| formula | symmetry | system | theory | remark | result |
|---|---|---|---|---|---|
| Mn<sub>5</sub>Pt | P-62m, No. 189 | - | DFT-PBEsol | - | computed band-gap energy 0.00 eV |
| TaPt<sub>2</sub>Se<sub>3</sub>Te<sub>3</sub> | P3m1, No. 156 | - | DFT-HSE06 | - | computed band-gap energy 0.00 eV |
| Ba<sub>2</sub>Zn<sub>7</sub>Cd | P-4m2, No. 115 | -2% [110] uniaxial strain | DFT-PBEsol | - | volume per atom 21.8 Å³/atom |
| CdSn<sub>3</sub>O<sub>4</sub> | I4mm, No. 107 | at 4 gigapascals | HSE06+D3 | - | computed band-gap energy 0.65 eV |
| FeCoNi<sub>6</sub> | Pmm2, No. 25 | - | MACE-MPA-0 (machine-learned potential) | without LO-TO splitting | highest phonon wavenumber at q = 0 (without LO–TO splitting) 276 1/cm |
| LuMgF<sub>5</sub> | C2/c, No. 15 | - | PET-OMat-S (machine-learned potential) | - | lowest zone-center optical phonon frequency (negative if imaginary) 35.45 1/cm |
| AlBiO<sub>3</sub> | C2/m, No. 12 | +2% (001) biaxial strain | DFT-HSE06 | - | computed direct band gap 4.199 eV; 50th-percentile optical transition energy 7.822 eV |
| Ni<sub>6</sub>RhCo | P4/mmm, No. 123 | - | DFT-r2SCAN | doubtful: it includes the strain energy of another functional's geometry | formation energy 0.02 eV/atom |